Compound, Symmetry, Case, Method, Remark, Result
non-crystalline In–Ga–Zn oxide with [In]:[Ga]:[Zn] = 2:1:2, -, "Zn atom (with a share of the trapped electrons; neighbours O at 1.94, 1.99 and 2.03 Å; nearest metal In at 2.56 Å; 1.8 Å from the defect) at an O vacancy (charge 0; the missing O was bonded to 2 In and 2 Zn; nearest metals Zn at 1.8 Å, In at 1.9 Å, Zn at 2.2 Å, In at 2.5 Å and In at 2.9 Å)", r²SCAN, not checked against measurements; a learned potential made the glass; it may ionize in a larger cell; with the core hole its sign may differ, initial-state Zn 1s core-level binding energy shift relative to the Zn average in the defect-free film 0.80 eV; initial-state Zn 1s core-level shift (CLS) from the same atom's binding energy in the pristine structure 0.77 eV
4H-silicon carbide, No. 186, "V_Si-H_i complex, 4H polytype, charge -2, spin 1/2, on the quasi-cubic site of Si, about C1 symmetry, nucleus: C with 3 Si at 1.78 to 1.79 Å, 3.39 Å from the atom with the most spin", r2SCAN on HSE06 geometries, in a test radical the isotropic part was over 25% off the all-electron value, "A_iso(¹³C) 19.9 MHz; dipolar part of the ¹³C hyperfine interaction, (A∥ − A_iso)/2 7.00 MHz"
dissociative electron capture by gaseous MoSCl2 to give MoCl2 + S⁻, -, -, PBE0-D3(BJ)//ωB97X-D3(BJ), not checked against measurements, thermodynamic threshold energy at 0 K 2.45 eV
amorphous HfO2 between TiN(001) electrodes, -, O atom (bonded to 3 Hf at 2.15 to 2.21 Å and 1 Ti at 2.21 Å; 2.2 Å into the amorphous HfO2 from the electrode's outer plane) in a stack, LAK ΔSCF on r2SCAN geometries, "atoms' shifts narrowly missed their lab check; one small model of the interface; the stack has a lower, rebuilt form; the shift's zero is unsure by a few tenths of an eV", "E_B − ⟨E_B⟩ for O 1s (average taken in amorphous HfO2, 3–5.5 Å from the metal) 0.07 eV"
an isolated pair of neutral Zn and Zr atoms, -, "lowest electronic state found, spin-unrestricted", scalar-relativistic ωB97M-V, unlike r2SCAN's, net number of unpaired spins at a separation of 1.4 Å 2; net number of unpaired spins at a separation of 1.5 Å 0.00; net number of unpaired spins at a separation of 1.6 Å 0.00
Hf in place of one Pd atom 3.9 Å below the Pd(100) surface, -, -, RPBE on rescaled rev-vdW-DF2 geometries, the same calculation in rev-vdW-DF2 missed its lab check on pure metals, Hf_Pd defect formation energy with chemical potentials from solid Hf and solid Pd -4.03 eV
"monoclinic (P21/c) Hf0.5Zr0.5O2 with Gd on 6.25% of the cation sites, Si on 3.12% of the cation sites and compensating vacancies on 1.56% of the O sites", -, "stress-free, one quasi-random Zr15Hf14Gd2SiO63 cell", HSE06 on r2SCAN+rVV10 geometries, not checked against measurements; 4f levels left out, "HOMO offset relative to the polar orthorhombic Pca2_1 phase, with levels aligned at the anions 0.03 eV; E_CBM − E_CBM(polar Pca21 phase), aligned at the anions 0.22 eV"
wurtzite AlN co-doped with B (12.5% of cation sites) and Gd (12.5% of cation sites), -, "zero stress, one Al36B6Gd6N48 special quasirandom structure (SQS)", r²SCAN, the same calculation in r2SCAN+rVV10 missed its lab check, thickness coupling coefficient kt² 7.6 %
Cu(100) (clean surface), -, "ordered monolayer of the phosphonic acid C8H19O3P (R-PO(OH)2 → RPO3* + H2, R = octyl), molecular coverage 4.51 nm⁻², 2 per periodic cell", optB88-vdW on rev-vdW-DF2 geometries, not checked against measurements; noisy by about 0.05 eV, work function of the surface without the monolayer 4.83 eV
α-alumina, No. 167, "N_O center, q = -1, defect density 1×10²⁰ cm⁻³, without phonon-carrier scattering", PBEsol (partly with r2SCAN force constants) + T-matrix and Boltzmann transport, the same calculation in r2SCAN missed its lab check on dopants that give free carriers; the defect's scattering is probably a little low, avg. phonon-defect relaxation rate 1/τ_def (f = 2 THz) 0.025 ns⁻¹; avg. phonon-defect relaxation rate 1/τ_def (f = 3 THz) 0.14 ns⁻¹; avg. phonon-defect relaxation rate 1/τ_def (f = 4 THz) 0.57 ns⁻¹; avg. phonon-defect relaxation rate 1/τ_def (f = 6 THz) 6.8 ns⁻¹; avg. phonon-defect relaxation rate 1/τ_def (f = 8 THz) 28 ns⁻¹; avg. phonon-defect relaxation rate 1/τ_def (f = 12 THz) 72 ns⁻¹
TiO2 (structure type: anatase), -, "(101)-oriented film under +1% biaxial strain, space group C2/m", LDA, not checked against measurements, energy cost of straining the stress-free cell 6.5 meV per formula unit; mean biaxial stress (negative if compressive) 3.0 GPa
"H-containing amorphous SiOCN (11 at.% H, simulated as Si40O40N18C10H14)", -, "reaction Si-N + H2O → Si-OH + H-N of one molecule with one Si-N bond, one representative 1.73 Å bond forming Si–N–Si angles of 116° and 118°, with 2 O, 1 N and 1 C ligands on the attacked Si and 3 Si on the leaving N", rev-vdW-DF2 on r2SCAN+rVV10 geometries, not checked against measurements; the glass is a bond-switching model, encounter complex energy relative to the infinitely separated molecule and glass -0.58 eV
low-density a-InGaZnO4 model with ρ = 4.75 g·cm⁻³, -, "O atom (bonded to 1 In and 2 Ga at 1.83 to 2.12 Å), defect-free, melt-quenched sample 2", r²SCAN, such values missed their lab check; a learned potential made the glass, C_Q (e²qQ/h) of ¹⁷O 4.93 MHz; electric-field-gradient (EFG) asymmetry η 0.78
the reaction SiH2N(CH3)2* → SiHN(CH3)2* + H* on Mo(111), -, -, RPBE//rev-vdW-DF2, -, reaction barrier measured from the adsorbed reactant 0.23 eV
4-layer MoSe2 with AbA CaC AbA BaB stacking, -, "stacking listed bottom to top, anions in uppercase", rev-vdW-DF2 with spin-orbit coupling, not checked against measurements, "VB edge position at Γ relative to E_vac on the upper side -5.244 eV; layer 1 contribution to the VBM (layers counted from the bottom) 8 %; layer 2 contribution to the VBM (layers counted from the bottom) 35 %; layer 3 contribution to the VBM (layers counted from the bottom) 45 %; layer 4 contribution to the VBM (layers counted from the bottom) 12 %; CBM energy at 0.56 of the distance from Γ to K, referenced to the top-surface vacuum level -4.324 eV"
"Ge(100)-(2×1), with one H on each dimer atom", -, "etch step (*Ge)2(*GeH)GeF + HF(g) + HF(g) → (*Ge)2GeF2 + *GeH2 + HF(g) (HF breaking the Ge-Ge dimer bond, with a second HF as the proton's relay), 1.28 nm² cell", RPBE//r2SCAN+rVV10, r2SCAN+rVV10 missed its lab check on barriers; a higher saddle may lie on the way, E_a (from the adsorbed state) 1.65 eV; relative TS energy (separated reactants = 0) 1.24 eV; reverse barrier from the adsorbed products 1.55 eV
amorphous SiO2 with 4.1 × 10¹⁴ F atoms/cm², -, "etch step (*O)2SiF2 + CF4(g) → (*O)SiF3 + *OCF3 (CF4 breaking the Si-O back bond), Si site with initial bond lengths Si-F 1.56, 1.58 Å and Si-O 1.60, 1.61 Å, breaking the 1.61 Å bond, 1.45 nm² cell", HSE06-D3(BJ)//r2SCAN+rVV10, "one edge is a state of the slab's back; one patch of a glass that a learned potential made; one site of one small amorphous model; the surface is metastable, as it has a lower form", "calculated electronic gap of the starting thin slab model, counting surface states 7.63 eV; slab HOMO energy vs. vacuum before the reaction step -9.82 eV; E_LUMO − E_vac of the slab before reaction -2.19 eV; calculated HOMO–LUMO gap of the thin slab at the transition state, including surface states 3.82 eV; calculated thin-slab band gap including surface states with the products adsorbed 7.65 eV"
bare (0001) face of ruthenium, -, "reaction Hf(OiPr)4 → C12H27HfO4* + H* (by C-H scission; Hf(OiPr)4 = tetraisopropoxohafnium) at a full inhibitor layer of (dimethylamino)trimethylsilane (bound by SiMe3(NMe2) → SiC5H14N* + ½ H2; 1.9 per nm²), less one molecule per cell,, 1.57 nm² supercell, gas pressure 10 Pa", transition-state theory on r2SCAN+rVV10, not checked against measurements; with estimated vibrations, "Arrhenius activation energy referenced to the adsorbed state at 250 °C 0.88 eV; log10(A / s⁻¹) for the reaction from the adsorbed state at 250 °C 13.1; log10 of the surface reaction rate constant relative to the adsorbed state, k in s⁻¹, T = 250 °C 4.6; log k_b (base 10, backward reaction, s⁻¹) at 250 °C 5.3; log10 of the reactive sticking coefficient at 250 °C 0.0"
amorphous Si3N4 with 4.3 NH2 and 4.3 NH per nm², -, "reaction [C2H4S2]H* + HfCl4 → [C2H4S2]HfCl3* + HCl at a full inhibitor layer of 1,2-ethanedithiol (bound by ethanedithiol + NH2* → C2H5S2* + NH3; 3.4 per nm²), less one molecule per cell,, 1.16 nm² cell", ωB97M-V//r2SCAN+rVV10, not checked against measurements; its edge-sharing tetrahedra may be unusually reactive; one patch of a glass that a learned potential made; the reference layer relaxed to a lower form; the slab has a lower form, "energy change of reaction from isolated reactants to adsorbed products -0.17 eV; overall reaction energy, separated reactants to separated products 0.40 eV"
gas-phase CoFCl2 fragmenting into CoFCl and atomic chlorine, -, -, PBE0-D3(BJ)//ωB97X-D3(BJ), not checked against measurements, bond dissociation energy (BDE) at 0 K 2.07 eV
"a-SiN:H ([H] = 20 at.%, cell composition Si44N62H26)", -, one Ar atom, r2SCAN on r2SCAN+rVV10 geometries, not checked against measurements; the glass is a bond-switching model, "median permeation barrier over 5 cells (highest point on the lowest-barrier path through the glass, relative to the free gas) 3.48 eV; median E_a for diffusion (highest transition state on the easiest route through the glass vs. the most stable site, n = 5 cells) 2.80 eV"
Cl adlayer on the mixed Al/Co-terminated CoAl(110) surface, -, 0.91 nm² of surface per periodic cell, rev-vdW-DF2, not checked against measurements; the surface itself rearranges, "E_f per adsorbate at 11.0 nm⁻² (average, referenced to Cl2(g)) -1.76 eV"
"dissociative attachment (e + CoO → Co⁻ + O, gas phase)", -, -, r2SCAN-D4//ωB97X-D3(BJ), not checked against measurements, thermodynamic threshold energy at 0 K 3.59 eV
"monolayer MoS2, after adsorbing 2.9 H per nm²", -, "removal of one surface atom as SH(g), 1.40 nm² cell", HSE06//r2SCAN+rVV10, not checked against measurements; an upper bound, "E_rem, lowest value among the sites found, any ligands sourced from the surface -0.99 eV"
Ta_Cu substitutional defect in amorphous Cu50Ta50, -, "sample mean, one value per site", PBEsol on r2SCAN geometries, not checked against measurements; a learned potential made the glass; only 1 site gave a value; sites were chosen for an easy hop of the host's atom, vacancy exchange barrier with a neighboring Cu vacancy 0.68 eV
"Si(111), with one F on each top Si atom", -, "etch step F2(g) → F (on a further Si) + F (on its neighbour Si and a further Si), with the surface's Si-Si parted (the first reaction of F2 near the Si-Si back bond of (*Si)3SiF), 1.15 nm² cell", r2SCAN+rVV10, this method missed its lab check on barriers; another bond may react more easily, E_a from the adsorbed state 0.20 eV; transition-state energy vs. reactants at infinite separation 0.08 eV; reverse activation energy 5.80 eV; max_(i<j) (E_j − E_i) along the reaction path 0.20 eV
β-Ga2O3, C2/m, "N on O's site, charge +2, spin 1/2, on the O site with 3 Ga at a mean 1.91 Å, about C1 symmetry, nucleus: Ga with 4 O at 1.79 to 1.96 Å, 2.8 Å from the atom with the most spin", HSE, -, nuclear quadrupole coupling constant (NQCC) of gallium-69 46.0 MHz; EFG asymmetry (V_xx − V_yy)/V_zz 0.18; ∫(ρ↑ − ρ↓) dV over the atom's Voronoi cell 0.000 electrons; N_s↑ − N_s↓ in the atom's PAW sphere -0.001 electrons; integrated p spin density inside the atomic PAW sphere -0.002 electrons; atomic d spin population ρ_d (PAW sphere) 0.001 electrons
single-atom C adsorbate on the mixed N+Ti termination of TiN(100), -, -, RPBE//rev-vdW-DF2, the same calculation in rev-vdW-DF2 missed its lab check, energy of formation from CH4(g) and H2(g) 3.57 eV
the gas-phase dissociation IrOBr2⁻ → IrBr2⁻ + O, -, -, ωB97M-V//ωB97X-D3(BJ), "not checked against measurements; includes a large, rough spin-orbit shift", E_diss at 0 K 3.81 eV
non-crystalline In–Ga–Zn oxide with [In]:[Ga]:[Zn] = 1:3:2, -, "Ga atom (bonded to 4 O; 3.98 Å from the defect) at interstitial H (charge -1; as H on metal; nearest metals Zn at 1.7 Å, Zn at 1.7 Å, Ga at 2.8 Å, Ga at 3.0 Å and Ga at 3.4 Å)", HSE06 on r2SCAN geometries, such values missed their lab check; a learned potential made the glass; usually not the lowest form at this charge, ⁷¹Ga quadrupolar coupling constant C_Q 18.2 MHz
the aqueous equilibrium [Mn(NH2OH)(H2O)5]²⁺ + NH2OH ⇌ [Mn(NH2OH)2(H2O)4]²⁺ + H2O, -, "ligand, in any protonation state: hydroxylamine", r2SCAN-D4/SMD//B3LYP-D4 with no outer waters, the same calculation in ωB97M-V/SMD missed its lab check; the method's mean absolute error on like measurements is 8.8 log units, log K for binding at 25 °C 2.1
Ruddlesden-Popper phase Sr4Ti3O10 with 1 Hf substituted for Ti in a cell of 2 formula units, -, "SG C2/m, stress = 0, ideal RP axes a ≤ b", r2SCAN+rVV10, not checked against measurements, unit cell parameter a 3.911 Å; lattice parameter b 3.911 Å; lattice constant c 28.376 Å; volume per formula unit 217.07 Å³; average M–X–M angle between connected octahedra 173.3 degrees